DFT results

A freestanding 1.17-nm-thick (001)-oriented thin film of TaAs (tantalum arsenide) in I41md (8-atomic-layer film with inequivalent surfaces, ordered N overlayer (8.4 atoms nm⁻²) on the Ta-terminated top side, at 300 K, current parallel to the less conductive in-plane <100> axis, atomic-sphere projection) was studied in r2SCAN, where its G_ads/G_total (ballistic, adsorbed N) equals 9.1 %, its ballistic conductance projected onto layer 1 from the top (Ta), normalised to the total equals 13.7 %, its ballistic conductance projected onto layer 2 from the top (As), normalised to the total equals 6.9 %, its ballistic conductance projected onto layer 3 from the top (Ta), normalised to the total equals 19.7 %, its ballistic conductance projected onto layer 4 from the top (As), normalised to the total equals 3.9 % and its ballistic conductance projected onto layer 5 from the top (Ta), normalised to the total equals 17.2 %. A freestanding 1.13-nm-thick (101)-oriented thin film of W2N (ditungsten nitride) in I41/amd (18-atomic-layer slab, W-terminated on both sides, each cut 0.94 Å above the next N/W layer, transport along [010] at 300 K, projected onto atomic spheres) was studied in r2SCAN (remark: magnetic here, unlike the bulk, perhaps spuriously; functionals differ widely on its moments), where its ballistic conductance projected onto layer 1 from the top (W), normalised to the total equals 10.7 %, its ballistic conductance projected onto layer 2 from the top (W), normalised to the total equals 5.2 %, its ballistic conductance projected onto layer 3 from the top (N), normalised to the total equals 2.3 %, its ballistic conductance projected onto layer 4 from the top (N), normalised to the total equals 1.0 %, its ballistic conductance projected onto layer 5 from the top (W), normalised to the total equals 6.7 % and its ballistic conductance projected onto layer 6 from the top (W), normalised to the total equals 7.7 %. Within r2SCAN, a free-standing 0.76 nm thick (111) film of CoSi in P213 (12 atomic layers, unlike faces with the top one Co-terminated and cut 0.71 Å above the next Si layer, with 3 Cl atoms/nm² adsorbed in an ordered layer on the top face, 300 K, current along [10-1], by projection on atomic spheres) (remark: magnetic here, unlike the bulk, perhaps spuriously; functionals differ widely on its moments) is found to have a ballistic conductance projected onto layer 6 from the top (Si), normalised to the total of 3.1 %, a ballistic conductance projected onto layer 7 from the top (Co), normalised to the total of 24.3 %, a ballistic conductance projected onto layer 8 from the top (Si), normalised to the total of 0.8 %, a ballistic conductance projected onto layer 9 from the top (Co), normalised to the total of 6.7 %, a ballistic conductance projected onto layer 10 from the top (Si), normalised to the total of 3.7 % and a ballistic conductance projected onto layer 11 from the top (Co), normalised to the total of 20.8 %. Within r2SCAN, a freestanding 3.11-nm-thick (110)-oriented thin film of CuAl2 (copper dialuminide) in I4/mcm (29-layer slab, Al-terminated on both sides, outermost Al–Al interlayer spacing 1.35 Å before relaxation, ordered O adlayer on the top surface at 4.9 atoms/nm², transport along [001] at 300 K, projected onto atomic spheres) is found to have a ballistic conductance projected onto layer 12 from the top (Al), normalised to the total of 1.7 %, a ballistic conductance projected onto layer 13 from the top (Al), normalised to the total of 3.3 %, a ballistic conductance projected onto layer 14 from the top (Al), normalised to the total of 1.7 %, a ballistic conductance projected onto layer 15 from the top (Cu), normalised to the total of 7.9 %, a ballistic conductance projected onto layer 16 from the top (Al), normalised to the total of 1.6 % and a ballistic conductance projected onto layer 17 from the top (Al), normalised to the total of 3.3 %. A freestanding 0.62-nm-thick (010)-oriented thin film of TiSi2 (titanium disilicide) in Fddd (cell setting a shortest and c longest, 9 layers thick, Si termination top and bottom with the cut 0.72 Å above the next Ti layer, ordered adsorbed F at 4.9 nm⁻² on the top side only, 300 K, current flowing along [100], decomposed by projecting onto atomic spheres) was studied in r2SCAN, where its G_ads/G_total (ballistic, adsorbed F) equals 1.1 %, its ballistic conductance projected onto layer 1 from the top (Si), normalised to the total equals 3.2 %, its ballistic conductance projected onto layer 2 from the top (Ti), normalised to the total equals 20.9 %, its ballistic conductance projected onto layer 3 from the top (Si), normalised to the total equals 2.8 %, its ballistic conductance projected onto layer 4 from the top (Si), normalised to the total equals 1.3 % and its ballistic conductance projected onto layer 5 from the top (Ti), normalised to the total equals 29.7 %. Within r2SCAN, a free-standing 1.49 nm thick (11-20) film of Al3Ir in P63/mmc (7 atomic layers, 300 K, current along [1-100], by projection on atomic spheres) is found to have a fraction of the ballistic conductance carried by layer 1 from the top (Al/Ir) of 22.4 %, a fraction of the ballistic conductance carried by layer 2 from the top (Al/Ir) of 12.8 %, a fraction of the ballistic conductance carried by layer 3 from the top (Al/Ir) of 10.6 % and a fraction of the ballistic conductance carried by layer 4 from the top (Al/Ir) of 8.5 %. Within r2SCAN, a free-standing 1.09 nm thick (112) film of NbP in I41md (10 atomic layers, unlike faces with the top one Nb-terminated, with 3.4 F atoms/nm² adsorbed in an ordered layer on the top face, 300 K, current along [1-10], by projection on atomic spheres) (remark: magnetic here, unlike the bulk, perhaps spuriously; functionals differ widely on its moments) is found to have a G_ads/G_total (ballistic, adsorbed F) of 0.7 %, a ballistic conductance projected onto layer 1 from the top (Nb), normalised to the total of 29.6 %, a ballistic conductance projected onto layer 2 from the top (P), normalised to the total of 1.9 %, a ballistic conductance projected onto layer 3 from the top (Nb), normalised to the total of 12.5 %, a ballistic conductance projected onto layer 4 from the top (P), normalised to the total of 0.7 % and a ballistic conductance projected onto layer 5 from the top (Nb), normalised to the total of 10.6 %. Within r2SCAN, a freestanding 1.14-nm-thick (110)-oriented thin film of Cu (copper) in Fm-3m (9-atomic-layer slab, ordered H adsorption on the top side at 5.5 × 10¹⁴ atoms/cm², conduction along [1-10] at 300 K, site-projected within atomic spheres) is found to have a G_ads/G_total (ballistic, adsorbed H) of 0.7 %, a layer-resolved ballistic conductance fraction (layer 1 from the top) of 10.9 %, a layer-resolved ballistic conductance fraction (layer 2 from the top) of 10.3 %, a layer-resolved ballistic conductance fraction (layer 3 from the top) of 11.8 %, a layer-resolved ballistic conductance fraction (layer 4 from the top) of 11.3 % and a layer-resolved ballistic conductance fraction (layer 5 from the top) of 11.5 %.